Simulation summary

## CsSrVBr6 (P312)
r²SCAN+U+rVV10 results
average Bader volume per Cs atom: 39.8 Å3
average Bader volume per Sr atom: 19.7 Å3
average Bader volume per V atom: 10.4 Å3
average Bader volume per Br atom: 41.1 Å3